Simulation summary

At the r2SCAN level, MnAu4Zn2 (I4/mmm) shows a sizes of spin moments (with spin-orbit coupling, Mn) of 4.11 μB.

At the r2SCAN level, SrAuZn$_{11}$ (C2/m) shows a states at the Fermi level of 0.33 per eV per atom.